Calculated properties

[ωB97M-V/SMD//B3LYP-D4 with no outer waters] aqueous [Pd(C3H3O4)(H2O)3]⁺, square planar, singlet, ligand bound by 1 carboxyl O, protonated at carboxyl O; ligand, in any protonation state: malonate: Pd IAO atomic charge = 1.06 e, malonate ligand IAO charge = -0.60 e, average intrinsic atomic orbital (IAO) charge per coordinated water molecule = 0.18 e, most positive H atomic charge (IAO) = 0.452 e